ordered Ge2.5Si2.5C in Cm, [010] axis strained uniaxially by +2.4% by PET-OMat-S (machine-learned potential) -> volume per atom 18.1 Å3/atom
scandium hafnium arsenide (Sc2HfAs3) in I4/mmm by SCAN+rVV10 -> ΔE_f -1.39 eV per atom
Zn2SiAs3 in Cm by r2SCAN -> avg. NN distance at the Si site (4 neighbors) 2.350 Å
MgCd3S2Se2 in R3m by PET-MAD-S 1.6 (machine-learned potential) -> lowest zone-center optical phonon frequency (negative if imaginary) 51.89 1/cm
palladium tin phosphide (PdSn3P4) in Pc by HSE06 -> average DOS within approximately ±0.4 eV of the Fermi level 0.182 states/eV per atom
intermetallic V3W2Al in P4/mmm by PBEsol -> lowest zone-center optical phonon frequency (negative if imaginary) 106.3 1/cm
C10F22 in P-1 by r2SCAN+D3(BJ) -> volume per atom 11.1 Å3/atom
Zn2Si2P3Sb in C2 by PET-OMat-S (machine-learned potential) -> volume per atom 21.3 Å3/atom
intermetallic Mg2PtAl in P63/mmc by OFR2 -> ΔE_f -0.71 eV per atom
ZnPbSeTe in P3m1 by PBE0 -> computed lowest direct bandgap 2.231 eV
In4SnSb2Se in I-42m by PBEsol -> bulk elastic modulus 40 GPa
Sr3RhC3P2N in Pm by PBEsol -> G_H 16.94 GPa, Young's modulus (Voigt–Reuss–Hill average) 43.04 GPa, isotropic Poisson ratio (VRH) 0.270, isotropic aggregate V_P 3.722 km/s, polycrystalline shear wave velocity 2.088 km/s